First-principles data

BH2/Rh(111) adsorption system by optB88-vdW//rev-vdW-DF2 (remark: the same calculation in rev-vdW-DF2 missed its lab check) → formation energy (reference species: BH3(g), H2(g)) -2.11 eV